DFT results

When rearranged hydroxylated h-La2O3(0001) (OH-terminated) + 5.0 adsorbed HF/nm² (surface area of 1.20 nm² per cell) is calculated with HSE06//r2SCAN+rVV10 (remark: a rebuilt layer, which a real surface needn't reach), the lowest empty level of the top half of the slab, measured from vacuum is -1.18 eV.
When the hydrogen-terminated (100) surface of Si0.5Ge0.5 in the 2×1 reconstruction, each dimer atom singly capped, following adsorption of 19.6 oxygen atoms per square nanometer (surface area of 1.23 nm² per cell) is calculated with r2SCAN+rVV10 (remark: a rebuilt layer, which a real surface needn't reach; one random arrangement of the alloy; this method missed its lab check on level shifts), the lowest empty level of the top half of the slab, measured from vacuum is -4.12 eV.